Crystal	Space group	Method	Remark	Formation energy [eV atom⁻¹]	observed
rhombohedral Au1 In1	R-3m	r2SCAN+rVV10	doubtful: it relaxed to a cell whose proportions differ from the given one's by over 8%	-0.19	Au1 In1 (phase not stated): formation enthalpy = -10.8 kcal/mol, or -0.234 eV/atom (298.15 K)
trigonal Cd4 Mg2 Se3 Te3	P3m1	optB88-vdW	doubtful: it includes the strain energy of another functional's geometry	-0.67	-
NbWCO	P3m1	r2SCAN	doubtful: it includes the strain energy of another functional's geometry	-0.64	-
zeta phase FeZn13	-	SevenNet-l3i5 (machine-learned potential)	-	-0.05	-
monoclinic Hf1 O6 Sr2 Ti1	C2/m	r2SCAN	doubtful: it includes the strain energy of another functional's geometry	-3.61	-
TaV2W3	Cmmm	LDA	-	-0.06	-
hexagonal Au2 Cu1 Sn3	P6_3/mmc	MACE-MPA-0 (machine-learned potential)	-	-0.14	-
Ru2FeSi	Fm-3m	SevenNet-l3i5 (machine-learned potential)	-	-0.39	-
monoclinic Nb1 Pt1 Se4	P2_1/m	LDA	-	-0.58	-
Ag2Ga	P-62m	LDA	-	-0.07	-
BaMnO3	Pm-3m	RPBE	doubtful: it includes the strain energy of another functional's geometry	-2.12	-
orthorhombic B1 C3 Mo6	Amm2	r2SCAN	-	0.10	-
monoclinic Ba3 Fe2 Ge4 O14	C2	PBE+U	-	-2.43	-
tetragonal Er2 Fe2 Ge1 S7	P-42_1m	PBE	-	-1.19	-
rhombohedral As2 Se1 Te2	R3m	PBE+D3(BJ)	-	-0.04	-
trigonal ordered TiS1.4Se0.6	P3m1	SevenNet-l3i5 (machine-learned potential)	doubtful: it includes the strain energy of another functional's geometry	-1.22	-
Zn2InGaAl2O8	Pm	LDA	doubtful: it includes the strain energy of another functional's geometry	-2.38	-
rhombohedral Cd2 Pb2 S5 Sn1	R3m	PET-OMAD-S (machine-learned potential)	-	-0.52	-
orthorhombic Ge2 O6 Sn1	C222	PBE	doubtful: it includes the strain energy of another functional's geometry	-1.41	-
orthorhombic Ga2 Se1 Te3 Tl2	Cmcm	SCAN	doubtful: it includes the strain energy of another functional's geometry	-0.42	-
NbAs2	I4/mmm	PBE	-	-0.38	-
rhombohedral ordered Sc2Se0.5Te2.5	R-3m	MACE-MPA-0 (machine-learned potential)	doubtful: it includes the strain energy of another functional's geometry	-1.25	-
tetragonal PbZrO3 (PZO)	P4mm	PBE	doubtful: it includes the strain energy of another functional's geometry	-2.42	-
trigonal ordered Mg0.5Cd0.5O	P3m1	r2SCAN	-	-1.97	-